{"formula": "hydroxylated α-Al2O3(0001), with 15.3 bridging OH per nm²", "case": "Sn atom (in F3Sn; bonded to 3 F, and to 2 O of the surface) of reacted SnF4 (split into F3HOSn (with OH from the slab, on O) and F (on Al)), coverage 0.73 per nm²", "xc": "r2SCAN ΔSCF on r2SCAN+rVV10 geometries", "remark": "not checked against measurements; other products may be lower", "initial-state part of the Sn 3d5/2 shift (relative to Sn bonded to 4 F in gaseous SnF4) [eV]": -2.39}
{"formula": "Cl/Si(100)-(2×1) (1 ML, one Cl per dimer atom)", "case": "Sn atom (in C4H12N2Sn; bonded to 2 N, and to 2 Cl of the surface) of reacted Sn(NMe2)4 (split into C4H12Cl2N2Sn (with Cl2 from the slab, with no bond to the surface) and 2 × C2H6N (on Si)), adsorbed at a surface density of 0.85 × 10¹⁴ per cm²", "xc": "r2SCAN ΔSCF on r2SCAN+rVV10 geometries", "remark": "not checked against measurements; other products may be lower", "initial-state part of the Sn 3d5/2 shift (relative to Sn bonded to 4 N in gaseous Sn(NMe2)4) [eV]": 2.10}